Simulation summary

1. VMo$_{6}$ (R-3m, rhombohedral): r²SCAN single-crystal elastic constant C11 411 GPa, single-crystal elastic constant C12 178 GPa, single-crystal elastic constant C13 198 GPa, single-crystal elastic constant C33 391 GPa, single-crystal elastic constant C44 139 GPa, single-crystal elastic constant C14 -30.6 GPa